r²SCAN+rVV10//rev-vdW-DF2 gives Ti(N(CH3)2)2(HCl)NCl adsorbed on N/Ti-terminated TiN(100) (remark: the same calculation in rev-vdW-DF2 missed its lab check) a formation energy (against Ti(s), CH4(g), NH3(g), HCl(g) and H2(g)) of -2.33 eV.
HSE06-D3(BJ)//r²SCAN+rVV10 predicts that the ligand transfer O* + BBr3 → O-BBr2* + Br*, which hands Br to a top Al atom (originally bonded to 3 O) on adsorbate-free α-Al2O3(0001) (lateral cell area of 1.37 nm²) (remark: not checked against measurements) has an adsorption energy before reaction (negative if bound) of -2.61 eV and a reaction energy (from the separated reactants to the product) of -3.47 eV.
PBE0-D3(BJ) predicts that the gas-phase reaction Sn(tBu)(NMe2)3 + NH3 → Sn(tBu)(NH2)(NMe2)2 + HNMe2 (remark: not checked against measurements; the barrier from the reactants' complex may be much higher) has an activation enthalpy at 298 K (one step, from separated reactants) of 33.9 kJ/mol and an activation entropy at 298 K and 1 bar (one step, from separated reactants) of -169 J/(mol K).
rev-vdW-DF2 predicts that SiOC(CH3)(CHC(CH3)(O))* on Mo(111) has a net Bader charge on the adsorbate of -1.50 e, a work function change on adsorption (one adsorbate per 1.2 nm²) of -0.28 eV and a highest harmonic wavenumber of the adsorbate of 3032 cm-1.
optB88-vdW//rev-vdW-DF2 predicts that the reaction Ta(CH3)2Cl2* → Ta(CH3)Cl2* + CH3* on Al-terminated Al3Ta(110) (remark: the same calculation in rev-vdW-DF2 missed its lab check) has an activation barrier from the adsorbed reactant of 0.53 eV.
binary-encounter-Bethe (BEB) theory on Hartree-Fock orbitals with an ωB97M-V threshold predicts that gaseous BMeI2 (name: diiodo(methyl)borane) (remark: not checked against measurements) has a total electron-impact ionization cross section at 10 eV of 0.162 Å², a total electron-impact ionization cross section at 12 eV of 1.39 Å², a total electron-impact ionization cross section at 15 eV of 3.87 Å², a total electron-impact ionization cross section at 20 eV of 7.60 Å², a total electron-impact ionization cross section at 30 eV of 12.0 Å² and a total electron-impact ionization cross section at 50 eV of 14.7 Å².
r²SCAN+rVV10 gives initially bare AlN(10-10), after replacing 4.3 N per nm² by 3 Cl each (lateral cell area of 0.93 nm²) (remark: a rebuilt layer, which a real surface needn't reach) a mean Bader charge (added Cl bonded to 2 Al) of -0.87 e and a mean Cl-Al bond length (added Cl bonded to 2 Al) of 2.254 Å.
PBEsol ΔSCF on r²SCAN+rVV10 geometries gives a C atom (in C2H4O; bonded to O and C, and to 3 W of the surface) of reacted acetic acid (split into C2H4O (on W) and O (on W)) on adsorbate-free W(110) (surface concentration Γ = 0.88 nm⁻²) (remark: not checked against measurements; other products may be lower) a core-level C 1s binding-energy shift (relative to C bonded to 2 O and C in gaseous AcOH, after adding the adsorbate-free surface's work function) of -5.25 eV.
LC-ωPBE-D3(BJ)/SMD//B3LYP-D4 predicts that the aqueous cleavage of the In-O bond of [In(OH)3-OSi(OH)3]⁻ (a cluster model of a silicate of In) by HF with H3O⁺ (route starting with metal binding of the new group, in 1 M pre-associated etchant with 3 extra explicit solvent waters) (remark: this method missed its lab check; includes the metal's uptake of water; the metal may hold too few waters; forms with a further bridge, which can be much lower, were left out) has a Gibbs energy of the product complex relative to the separated reactants (25 °C) of -80.9 kJ/mol.
HSE06 gives nitrogen on the oxygen site with added fluorine near the interface of a-Al2O3 on a-InGaZnO4 (at a depth of 2.5 Å in amorphous InGaZnO4 from interface 1) (remark: one site in one model; includes a wider rearrangement of the stack; its depth differs with its charge; not checked against measurements) a binding energy (positive if bound) relative to a free F atom (Fermi level at the VBM of amorphous InGaZnO4) of 1.34 eV and a binding energy (positive if bound) relative to a free F atom (Fermi level at mid-gap of amorphous InGaZnO4) of 2.78 eV.
r²SCAN with semicore states predicts that an In atom (bonded to 5 O at 2.07 to 2.28 Å) in InGaZnO4 (amorphous, low density, 5.53 g/cm³) (defect-free, melt-quenched sample 2) (remark: such values missed their lab check, which had only other elements; a learned potential made the glass; the sign means little, as η is near 1) has a quadrupole coupling C_Q of ¹¹⁵In of -108 MHz.
r²SCAN predicts that an O atom (bonded to 1 In, 1 Ga and 1 Zn; 2.77 Å from the defect) at interstitial H (charge -1; as a hydroxyl; nearest metals Zn at 2.3 Å, In at 2.5 Å, Zn at 2.5 Å, In at 2.6 Å and Ga at 2.7 Å) in amorphous InGaZnO_x (In/Ga/Zn molar ratio 2/1/2) (remark: such values missed their lab check; a learned potential made the glass; it may ionize in a larger cell; metals trap two of the electrons, and in HSE06 such forms are almost never as stable as charge +1; includes a lasting rearrangement of the glass) has a quadrupole coupling C_Q of ¹⁷O of 5.32 MHz and a field-gradient asymmetry η of 0.41.